Compound  Symmetry  Theory  Result
CaEuGeAs2  Cm, #8  DFT-PBEsol  mean Ca–neighbor distance (6 nearest neighbors) 3.050 Å; mean Eu–neighbor distance (6 nearest neighbors) 3.057 Å
BaCaTiSe4  P2_1/m, #11  DFT-PBEsol  mean Ca–neighbor distance (6 nearest neighbors) 3.039 Å
CdCa4O5  C2/m, #12  DFT-r2SCAN  mean Ca–neighbor distance (6 nearest neighbors) 2.391 Å
Li2CaY3S6  C2/m  DFT-r2SCAN  mean Ca–neighbor distance (6 nearest neighbors) 2.789 Å; mean Li–neighbor distance (6 nearest neighbors) 2.758 Å
SrCa4MgO6  C2/m, #12  DFT-HSE06  mean Ca–neighbor distance (6 nearest neighbors) 2.398 Å; mean Mg–neighbor distance (6 nearest neighbors) 2.291 Å
SrCaY4O8  Amm2, #38  DFT-r2SCAN  mean Ca–neighbor distance (6 nearest neighbors) 2.506 Å
SrCaCr2O8  C2/m  DFT-HSE06  mean Ca–neighbor distance (6 nearest neighbors) 2.409 Å; mean Sr–neighbor distance (6 nearest neighbors) 2.558 Å
Mg2CaZnO4  Pmm2, #25  DFT-PBEsol  mean Ca–neighbor distance (6 nearest neighbors) 2.264 Å